Calculated properties

[r2SCAN ΔSCF on r2SCAN+rVV10 geometries] hydroxylated monoclinic HfO2(-111), with 2.3 terminal OH and 2.3 bridging OH per nm², surface Hf atom (bonded to 7 O; 1.6 Å below the adsorbate-free surface's top heavy atom) beside intact adsorbed acetone, coverage 0.76 per nm² (remark: its lab check passed, but had no case like this; its calibration, in a metal, may not carry over; a bond of the surface opens; less sure for a transition metal in a compound): core-level Hf 4f7/2 binding energy (from the vacuum level of the adsorbate-free surface, calibrated to one measured line) = 21.61 eV